Calculated properties

zinc-blende beryllium monosulfide, -1.5% (111) biaxial strain, out-of-plane dimension fixed by DFT-HSE06 => computed smallest direct gap 6.713 eV
B2NP (R3m) by PBE0 => computed smallest direct gap 3.115 eV
In8PAs7 (R3m) by DFT-HSE06 => computed bandgap energy 0.46 eV
Cd5MgS4Se2 (P-3m1) by DFT-PBEsol => elastic stiffness coefficient c44 39.25 GPa, Poisson's ratio (Voigt–Reuss–Hill average) 0.298, speed of sound (longitudinal, polycrystalline) 4.607 km/s, aggregate shear-wave velocity VS 2.471 km/s, Debye temperature ΘD from the average sound velocity 301.8 K